Calculated properties

rhombohedral MgFeO₃ (R3̄) by r²SCAN+U => electron mass (in the ab plane) 5.5 m_e
monoclinic La₂MnTiS₆ (P2₁/c) by r²SCAN => electron mass (at 22° from [101]) 3.1 m_e, electron mass (along b) 3.2 m_e, electron mass (at 14° from [10−1]) 8.5 m_e
SrPdO3 (R-3c) by r²SCAN => electron mass (in the ab plane) 1.4 m_e, electron mass (along c) 2.1 m_e
triclinic Cs(C₂HO₄)(C₂H₂O₄)·2H₂O (P1̄) by r²SCAN+rVV10 => electron mass (along b) 2.0 m_e, electron mass (at 4° from a) 24 m_e